First-principles data

With scalar-relativistic CCSD(T), we obtain for a two-atom system of uncharged Mg and Co in free space (pair energy minus the sum of the isolated-atom energies, lowest state found) (remark: not checked against measurements) an interatomic potential at 0.15 Å of 10957.1 eV, an interatomic potential at 0.2 Å of 6249.2 eV, an interatomic potential at 0.25 Å of 3967.5 eV, an interatomic potential at 0.3 Å of 2644.6 eV, an interatomic potential at 0.35 Å of 1776.2 eV and an interatomic potential at 0.4 Å of 1228.4 eV. With scalar-relativistic PBE0, we obtain for a two-atom system of uncharged C and Sc in free space (pair energy minus the sum of the isolated-atom energies, lowest state found) (remark: not checked against measurements) an interatomic potential at 0.8 Å of 61.03 eV, an interatomic potential at 0.9 Å of 33.85 eV, an interatomic potential at 1 Å of 18.27 eV, an interatomic potential at 1.1 Å of 9.362 eV, an interatomic potential at 1.2 Å of 4.171 eV and an interatomic potential at 1.3 Å of 1.012 eV.